* fluorinated monoclinic HfO2(-111), with 18.3 F per nm², ligand transfer F* + HBr → Br* + HF, which hands Br to a top Hf atom (originally bonded to 5 F and 3 O), 1.31 nm² cell: rev-vdW-DF2//r²SCAN+rVV10 (remark: r2SCAN+rVV10 missed its lab check on barriers; a higher saddle may lie on the way; a lower path may exist; a surface atom is also pulled from its site; other bonds change too; the product has a lower form; the saddle covers only part of the step; the starting site has a lower form; the surface is metastable, as it has a lower form) overall barrier including desorption (largest rise from any state to a later one) 0.93 eV
* near-surface diffusion of atomic H into the Mo(111) slab, 1.9 H/nm², most stable surface site → most stable subsurface site within the top 2.15 Å: r²SCAN+rVV10 on rescaled rev-vdW-DF2 geometries (remark: the same calculation in rev-vdW-DF2 missed its lab check; run without spin, though it may be magnetic) overall electronic energy barrier (w/o ZPVE) 1.54 eV
* amorphous Al2O3 with 7.2 F per nm², ligand transfer F* + Zn(C2H5)2 → C2H5* + ZnF(C2H5), which hands C2H5 to a top Al atom (originally bonded to 2 O and 2 F), 1.11 nm² cell: r²SCAN+rVV10 (remark: this method missed its lab check on barriers; a more strongly bound state lies off this path; one patch of a glass that a learned potential made; the surface is metastable, as it has a lower form) overall barrier including desorption (largest rise from any state to a later one) 1.49 eV
* α-cristobalite SiO2(101) with 4.9 single silanols per nm², reaction O-Ni(iPr-amd)* + N2H4 → O-Ni(NHNH2)* + HiPr-amd (co-reactant's ligand exchange; following O-H* + Ni(iPr-amd)2 → O-Ni(iPr-amd)* + HiPr-amd; the grafted Ni is bonded to one O and one OH of the surface; iPr-amd = N,N'-diisopropylacetamidinato), 1.63 nm² cell: r²SCAN+rVV10 (remark: this method missed its lab check on barriers; a higher saddle may lie on the way; a spin crossing wasn't calculated; the path ends above the lowest product, and the step's own rise may be far lower; the reference surface isn't in its lowest form; the reference surface relaxed to a lower form; the surface rearranged as it relaxed) overall energy barrier including desorption (largest rise from any state to a later one) 2.69 eV
* fluorinated monoclinic ZrO2(-111), with 18.0 F per nm², etch step *ZrF4 + *O + HF(g) + HF(g) → *ZrF4-F + *O-H + HF(g) (HF splitting its H-F bond over ZrF4 and O, with a second HF as the proton's relay), at a site with one Zr that starts bonded to O at 1.97, O at 1.99, O at 2.24, F at 2.02, F at 2.07, F at 2.16 and F at 2.36 Å, 1.33 nm² cell: rev-vdW-DF2//r²SCAN+rVV10 (remark: not checked against measurements; a better way to the gas may need less; the surface is metastable, as it has a lower form) overall energy barrier (largest increase from any state to a subsequent one, including desorption) 1.66 eV
* clean β-Ga<sub>2</sub>O<sub>3</sub>(010) surface, etch step *Ga + *OH + HF(g) → *Ga-F + H2O(g) (HF turning OH into H2O; once the site has reacted with 1 HF), 1.37 nm² surface cell: r²SCAN+rVV10 (remark: not checked against measurements; a higher saddle may lie on the way; includes a rearrangement after desorption; the surface is metastable, as it has a lower form) overall energy barrier (largest increase from any state to a subsequent one, including desorption) 1.76 eV
* inward diffusion of F at the Si-terminated hexagonal MoSi<sub>2</sub>(10-11) surface, adsorbed fluorine at 5.6 atoms per nm² (4 per cell), only the most loosely bound atom leaving the adlayer, from its most favorable surface site to its most favorable site at most 2.15 Å below the surface: BEEF-vdW on rescaled rev-vdW-DF2 geometries (remark: not checked against measurements; the saddle leads to a state with another adatom moved) overall electronic energy barrier (w/o ZPVE) 5.16 eV
* near-surface diffusion of atomic N into the W(110) slab, adsorbed nitrogen at 10.5 atoms per nm² (6 per cell), only the most loosely bound atom leaving the adlayer, from its most favorable surface site to its most favorable site at most 2.15 Å below the surface: rev-vdW-DF2 (remark: not checked against measurements; the saddle leads to a state with another adatom moved) overall electronic energy barrier (w/o ZPVE) 1.73 eV, ZPE correction to the activation energy -0.01 eV, pre-exponential factor at 300 °C 7e+12 s⁻¹
* Pd(111) with 1.0×10¹⁴ F/cm² on its terrace, etch step *Pd + *F → PdF(g) (the Pd is an adatom, and takes F from the terrace), 1.05 nm² surface cell: r²SCAN+rVV10 (remark: not checked against measurements; a higher saddle may lie on the way; r2SCAN+rVV10's magnetism here may be an artefact; the open-shell product is less sure) overall barrier including desorption (largest rise from any state to a later one) 3.02 eV
* outward diffusion of F at the Al-terminated NiAl(100) surface, 1.5 F atoms/nm², from its most stable site 2.15 to 4.3 Å deep to that up to 2.15 Å deep: BEEF-vdW on rescaled rev-vdW-DF2 geometries (remark: not checked against measurements) overall electronic energy barrier (w/o ZPVE) 0.13 eV
* HfF4(100) with one added HfF4 unit, ligand transfer F* + SiHCl(CH3)2 → Cl* + SiHF(CH3)2, which hands Cl to the added Hf atom (originally bonded to 6 F), 1.52 nm² cell: HSE06-D3(BJ)//r²SCAN+rVV10 (remark: r2SCAN+rVV10 missed its lab check on barriers; a more strongly bound state lies off this path) overall barrier including desorption (largest rise from any state to a later one) 0.80 eV
* LaF<sub>3</sub>(0001), ligand transfer F* + NbCl5 → Cl* + NbFCl4, which hands Cl to a top La atom (originally bonded to 9 F), 1.33 nm² surface cell: r²SCAN+rVV10 (remark: this method missed its lab check on barriers; a higher saddle may lie on the way; a lower path may exist; a more strongly bound state lies off this path) overall barrier including desorption (largest rise from any state to a later one) 1.37 eV